First-principles data

formula	symmetry	method	calculated band gap [eV]
HgAl4As4Se	R3m, no. 160	evGW0@r²SCAN	2.08